Calculated properties

Within r2SCAN, the rubidium strontium magnesium hydride Rb2SrMgH6 in Fm-3m is found to have an n-type DOS effective mass of 1.0 m_e, a NC (300 K) of 2.7e+19 cm^-3, an energy separation between the two lowest conduction bands of 1.75 eV, a hole eff. mass of 2.2 m_e, a DOS effective mass m*_DOS (holes) of 14 m_e and a 300 K effective density of valence-band states NV of 1.3e+21 cm^-3.
Rb2NbBr5Cl in I4mm was studied in r2SCAN+rVV10, where its abs(CQ) for Nb equals 68.2 MHz, its frequency of the uppermost Nb NQR line equals 11.4 MHz, its electric field gradient Vzz at Cl equals 5.03 ×10²¹ V/m², its EFG asymmetry parameter η at the Cl site equals 0.00, its abs(CQ) for Cl equals 9.94 MHz and its frequency of the uppermost Cl NQR line equals 4.97 MHz.
Within r2SCAN, α-lanthanum disulfide in P2_1/c is found to have a C11 of 143 GPa, a C12 of 54.6 GPa, a C13 of 43.6 GPa, a C22 of 118 GPa, a C23 of 44.0 GPa and a C33 of 122 GPa.
Within r2SCAN, the scandium gallium germanide ScGaGe2 in I4/mmm is found to have an ε1 at 633 nm of -11 and an optical dielectric constant (imaginary part, 633 nm) of 39.